Calculations on the Si_Al–V_Al center in AlN (charge +1, spin 3/2, about C1 symmetry, nucleus: Al with 4 N at 1.86 to 1.92 Å, 4.6 Å from the atom with the most spin) with HSE (remark: the ground state is unsure; the isotropic part lacks core polarization) yield a ²⁷Al isotropic hyperfine coupling constant of -9.81 MHz and a b(²⁷Al) = (A_∥ − A_iso)/2 of 0.34 MHz. Calculations on the C_O–Cl_O center in alpha-Al2O3 (charge 0, spin 1/2, about C1 symmetry, nucleus: Al with 3 O at 1.76 to 1.87 Å, 1 C at 1.97 Å and 1 Cl at 2.19 Å, 1.97 Å from the atom with the most spin) with r²SCAN on HSE06 geometries (remark: the isotropic part lacks core polarization) yield a ²⁷Al isotropic hyperfine coupling constant of 33.8 MHz and a b(²⁷Al) = (A_∥ − A_iso)/2 of 4.78 MHz.